First-principles data

According to optB88-vdW//r2SCAN+rVV10, the reaction [C5H5N]* + Ru(tmm)(CO)3 → [C5H5N]Ru(tmm)(CO)2* + CO (Ru(tmm)(CO)3 = tricarbonyl(trimethylenemethane)ruthenium) at a full inhibitor layer of pyridine (bound by pyridine → C5H4N* + H*; 2.0 per nm²) on amorphous MoO3 with 4.1 OH per nm² (a model of molybdenum's native oxide) (1.46 nm² cell) (remark: not checked against measurements; a structure isn't fully relaxed; one patch of a glass that a learned potential made) has a reaction energy before product desorption, relative to the separated reactants of 0.76 eV.
According to transition-state theory on optB88-vdW//r2SCAN+rVV10, the reaction Rh(acac)3 → C15H20O6Rh* + H* (by C-H scission; Rh(acac)3 = tris(acetylacetonato)rhodium) on bare ruthenium(0001) (A = 1.57 nm², P = 10 Pa) (remark: r2SCAN+rVV10 missed its lab check on sticking probabilities; with estimated vibrations) has a log kb (base 10, backward reaction, s⁻¹) at 250 °C of 5.1 and a log10 of the reaction probability per impingement at T = 250 °C of 0.0.
At the transition-state theory on r2SCAN+rVV10 level, MoCl5 adsorbed on a full inhibitor layer of octylphosphonic acid (bound by OctPO3H2 → PC8H18O3* + ½ H2; 5.9 per nm²) on bare Mo(110) (1.54 nm² cell) (remark: not checked against measurements; the adsorbed precursor is ionized, so this holds only at about one per cell; with estimated vibrations) shows an activation energy for molecular desorption from the Arrhenius equation at 400 °C of 1.11 eV, a log10 of the prefactor of molecular desorption in s⁻¹ at 400 °C of 16.8, a log10[k_des,mol (s⁻¹)] at 250 °C of 6.1, a log10[k_des,mol (s⁻¹)] at 400 °C of 8.5 and a log10[k_des,mol (s⁻¹)] at 550 °C of 10.0.
According to optB88-vdW//r2SCAN+rVV10, MoO2Cl2 adsorbed on a full inhibitor layer of CF3C2H4SH (bound by CF3C2H4SH → C3H4SF3* + ½ H2; 5.6 per nm²) on clean TiN(100) (1.78 nm² supercell) (remark: not checked against measurements; its electronic state is in doubt) has a non-dissociative adsorption energy (negative if bound) of -0.35 eV.
At the transition-state theory on r2SCAN+rVV10 level, the reaction HfCl4 → HfCl3* + Cl* at a full inhibitor layer of acetic acid (bound by AcOH → C2H3O2* + ½ H2; 5.2 per nm²) on bare cubic TaN(100), distorted (1.54 nm² cell, gas at 10 Pa) (remark: not checked against measurements; its electronic state is in doubt; the ideal slab's distortion is peculiar to this cell; the product can fall back, so it assumes a further step that takes 1 s; with estimated vibrations) shows a log10 of net reaction events per site per second at 150 °C, disregarding competing reactions of -28.2, a log10 of net reaction events per site per second at 250 °C, disregarding competing reactions of -25.5 and a log10 of net reaction events per site per second at 350 °C, disregarding competing reactions of -23.6.
At the r2SCAN+rVV10 level, a full inhibitor layer of butanethiol (bound by BuSH → C4H9S* + ½ H2) on bare tungsten(110) (surface cell area 1.48 nm², 6.1 molecules nm⁻²) shows a maximum pinhole diameter after loss of the most weakly bound molecule of 3.0 angstrom, a fractional surface coverage by the molecules' van der Waals spheres of 0.99, a widest opening diameter of 0.4 angstrom and a mean molecular height above the surface, measured to the topmost atom of 8.1 angstrom.
At the rev-vdW-DF2//r2SCAN+rVV10 level, the reaction [C3H7O]* + Hf(NMe2)4 → NMe2* + [C3H7O]Hf(NMe2)3 (Hf(NMe2)4 = tetrakis(dimethylamido)hafnium) at a full inhibitor layer of isopropanol (bound by iPrOH → C3H7O* + ½ H2; 3.4 per nm²), less one molecule per cell, on bare copper(111) (1.48 nm² supercell) (remark: not checked against measurements) shows a reaction energy before product desorption, relative to the separated reactants of -0.90 eV and a reaction energy from the separated reactants to the separated products of 0.02 eV.
According to r2SCAN+rVV10, the reaction O-H* + RuCpEt(CO)2 → O-RuEt(CO)2* + CpH (RuCpEt(CO)2 = dicarbonyl(cyclopentadienyl)(ethyl)ruthenium) at a full inhibitor layer of acetic acid (bound by AcOH + OH* → C2H3O2* + H2O; 3.4 per nm²), less one molecule per cell, on amorphous SiO2 with 4.1 OH per 100 Å² of surface (1.45 nm² supercell) (remark: not checked against measurements; one patch of a glass that a learned potential made; the slab has a lower form) has a transition-state energy relative to the separated reactants of 0.79 eV, an activation energy Ea referenced to the adsorbed state of 1.54 eV, a ΔETS, inhibited minus uninhibited surface, each at its best site of 0.30 eV, a reaction energy before product desorption, relative to the separated reactants of 0.18 eV and a reaction energy from the separated reactants to the separated products of 1.06 eV.
According to transition-state theory on rev-vdW-DF2//r2SCAN+rVV10, the reaction Ru(EtCp)* + H2 → RuH* + EtCpH on β-Si3N4(0001) with 6.0 OH and 6.0 NH per nm², carrying the product of O-H* + Ru(EtCp)(NC4H4) → O-Ru(EtCp)* + pyrrole (A = 1.50 nm², P = 10 Pa) (remark: not checked against measurements; a spin crossing wasn't calculated; other bonds change too; the saddle may be that of another motion; the slab has a lower form; with estimated vibrations) has a log10 of net reaction events per site per second at 150 °C, disregarding competing reactions of -39.5, a log10 of net reaction events per site per second at 250 °C, disregarding competing reactions of -31.5, a log10 of net reaction events per site per second at 350 °C, disregarding competing reactions of -26.0 and a log10 of net reaction events per site per second at 450 °C, disregarding competing reactions of -22.0.
According to transition-state theory on ωB97M-V//r2SCAN+rVV10, the reaction [C5H7O2]* + Hf(MeCp)2Me2 → Me* + [C5H7O2]Hf(MeCp)2Me* (Hf(MeCp)2Me2 = dimethylbis(methylcyclopentadienyl)hafnium) at a full inhibitor layer of acetylacetone (enol) (bound by Hacac + OH* → C5H7O2* + H2O; 3.3 per nm²) on amorphous HfO2 with 6.7 OH per 100 Å² of surface (A = 1.19 nm², P = 10 Pa) (remark: not checked against measurements; from a constrained structure, not a true saddle; one patch of a glass that a learned potential made; with estimated vibrations) has an activation energy of the reaction from the adsorbed state, from the local Arrhenius slope at 250 °C of 2.82 eV, a log10 of the rate constant from the adsorbed state in s⁻¹ at 250 °C of -15.8 and a log10 of the reaction probability per impingement at T = 250 °C of -27.3.
According to transition-state theory on rev-vdW-DF2//r2SCAN+rVV10, the reaction C5H13O3Si* + H2O → C5H14O3Si + OH* at a full inhibitor layer of trimethoxy(propyl)silane (bound by Si(nPr)(OMe)3 + H* → SiC5H13O2* + CH4O; 2.0 per nm²) on W native oxide, modeled as a-WO3 with 4.1 OH/nm² (A = 1.46 nm², P = 10 Pa) (remark: r2SCAN+rVV10 missed its lab check on layers' densities and losses; a higher saddle may lie on the way; one patch of a glass that a learned potential made; with estimated vibrations) has a log10 of the rate constant from the adsorbed state in s⁻¹ at 250 °C of -1.9.
At the r2SCAN+rVV10 level, the reaction MoOF3* + H2 → MoHOF2* + HF on Cu2O(100) with 5.6 bridging OH per nm² (a model of copper's native oxide), carrying the product of O-H* + MoOF4 → O-MoOF3* + HF (1.43 nm² supercell) (remark: the precursor's own reaction is doubtful) shows a dTS(H–F) of the bond formed in the reaction of 1.18 angstrom, a dTS(Mo–H) of the bond formed in the reaction of 1.88 angstrom, a H-H separation in the transition state, bond broken in the reaction of 0.99 angstrom, a dTS(Mo–F) of the bond cleaved in the reaction of 2.57 angstrom, a lower limit of the transition-state imaginary frequency of 394 1/cm and a zero-point energy difference between the transition state and the separated reactants of 0.11 eV.
According to r2SCAN+rVV10, the reaction Ge-H* + MoCl5 → Ge-MoCl4* + HCl on Ge(100)-(2×1) with two H per dimer, one on each dimer atom (1.28 nm² supercell) has a r(Mo–Ge) for the bond formed, product structure of 2.56 angstrom.
According to optB88-vdW//r2SCAN+rVV10, the reaction Hf(MeCp)2Me(OMe) → Hf(MeCp)2(OMe)* + Me* (Hf(MeCp)2Me(OMe) = methoxo(methyl)bis(methylcyclopentadienyl)hafnium) on clean NiAl(110) (0.92 nm² supercell) (remark: r2SCAN+rVV10 missed its lab check on barriers) has an activation energy Ea referenced to the adsorbed state of 1.42 eV and a transition-state energy relative to the separated reactants of 0.14 eV.
At the HSE06-D3(BJ)//r2SCAN+rVV10 level, the reaction HfCp(NMe2)3 → Hf(C5H5)(NMe2)2* + NMe2* (HfCp(NMe2)3 = (cyclopentadienyl)tris(dimethylamido)hafnium) on OH-terminated wurtzite ZnO(0001) with a bridging hydroxyl density of 5.6 nm⁻² (1.08 nm² supercell) (remark: r2SCAN+rVV10 missed its lab check on barriers; a lower, reacted state exists; includes a rearrangement of the surface; the adsorbed molecule has a nearly broken bond; the polar slab has an unscreened field; the saddle may be that of another motion) shows an activation energy Ea referenced to the adsorbed state of 0.74 eV.
According to transition-state theory on optB88-vdW//r2SCAN+rVV10, the reaction C6H9* + H2 → hexyne + H* at a full inhibitor layer of 3-hexyne (bound by hexyne → C6H9* + H*; 2.6 per nm²) on bare C54-TiSi2(001) (1.57 nm² cell, gas at 10 Pa) (remark: r2SCAN+rVV10 missed its lab check on layers' densities and losses; other bonds change too; the slab has a lower form) has a log kb (base 10, backward reaction, s⁻¹) at 250 °C of 5.6, a kB T² d ln k_des/dT for the gaseous product at 250 °C of 2.00 eV and a lg(k_des/s⁻¹) for gaseous product desorption, T = 250 °C of 0.8.